LC-ωPBE-D3(BJ)/SMD//B3LYP-D4 predicts that the aqueous cleavage of the Si-N bond of Si(SiH3)(NH2)2-NHSiH3 (a cluster model of silicon-rich nitride) by acid hydrolysis with H3O⁺ (associative pathway, 3 additional explicit waters, etchant concentration 1 mol/L) (remark: this method missed its lab check; no saddle was found, so a constrained structure stands in for it) has a TS4 Gibbs energy ΔG referenced to the separate reactants at 25 °C (Si–N bond rupture) of -29.4 kJ mol⁻¹.

DD-r²SCAN gives a substitutional P impurity at the Hf site in m-HfO2 (total spin moment of 0 μB in the +1 charge state and 1 μB in the 0 charge state, with a metastable structure in the +1 charge state) (remark: one charge is never the lowest (negative U); such values missed their lab check) an energy released on relaxing charge state +1 from the equilibrium geometry of charge state 0 to its own of 2.85 eV.

r2SCAN gives a substitutional Au impurity at the Al site in AlN (remark: the spin is unsure) an unpaired electron number in the q = +2 state of 2, an unpaired electron number in the q = +1 state of 3, an unpaired electron number in the q = 0 state of 2, an unpaired electron number in the q = -1 state of 1, an unpaired electron number in the q = -2 state of 0.0 and a local magnetic moment on the Au atom in charge state +2, within its PAW sphere of 0.46 μ_B.

HSE06 on r²SCAN+rVV10 geometries gives a free-standing (101) film of 8 cation layers cut from polar orthorhombic (Pca21) Hf0.5Zr0.5O2 (polar axis c, Hf and Zr in alternate planes, in-plane lattice relaxed, with areas as cut, with 1 × (OH⁻ added on the positive face and H⁺ added on the negative face) per 37 Å² cell) (remark: not checked against measurements; sensitive to the arrangement of H; the k-mesh can miss a band edge) an electron affinity of the P+ face measured from the bulk EC of 1.28 eV and an electron affinity χ of the negatively poled surface, referenced to the bulk conduction band minimum of 1.27 eV.

r²SCAN ΔSCF on r²SCAN+rVV10 geometries predicts that an N atom (in F4H3MoN2; bonded to H, N and Mo) of the adsorbed product of the step N-MoF5* + N2H4 → N-MoF4(NHNH2)* + HF (earlier: MoF6 binds at N-H and loses F as HF) on β-Si3N4(0001) (6.0 NH2/nm², 6.0 NH/nm²) (adsorbed at a surface density of 0.67 × 10¹⁴ per cm²) (remark: not checked against measurements; the product may have lower forms; less sure, as electrons probably drifted into a level that the hole pulls down) has a N 1s XPS chemical shift referenced to the N atom bonded to N and 2 H in the free N2H4 molecule of -2.91 eV and a relaxation contribution to the N 1s chemical shift, referenced to nitrogen bonded to 2 H and one N in the free N2H4 molecule of -3.02 eV.

r²SCAN on r²SCAN+rVV10 geometries predicts that one triplet O2 molecule in hydrogenated amorphous SiCN with 39 atomic percent hydrogen (simulated as Si36N22C28H54) (at the bottleneck of one simulation cell, in a ring of 12 Si, 5 C and 7 N atoms, centered 1.47 Å from the nearest atom of the unperturbed glass, shortest contact O–H 2.00 Å) (remark: not checked against measurements; the glass is a bond-switching model; the search can miss sites where the gas takes an electron or reacts) has a percolation barrier for permeation through the glass, measured from the free gas of 1.28 eV and a migration energy Em (deepest site to the peak of the lowest-barrier path across the glass) of 1.38 eV.

HSE06 predicts that an adatom of H on free-standing monolayer phosphorene has a q_max (stable charge states) of 1 e and a lower end of the range of stable charges of -1 e.

harmonic transition-state theory on optB88-vdW//rev-vdW-DF2 gives the reaction Ru(C6H6)(chd)* → Ru(chd)* + C6H6* on Ru(0001) precovered with 3.8 NH per nm² (1.59 nm² cell, chd: 1,3-cyclohexadiene) (remark: the same calculation in rev-vdW-DF2 missed its lab check on clean surfaces' barriers; the path may rise further; any barrier to entering the layer is left out; only an estimate, as no saddle converged; may be too fast, as any rise to the separated fragments isn't counted) a log10 of the reactive uptake coefficient at 300 °C, excluding site blocking by the layer of -3.3.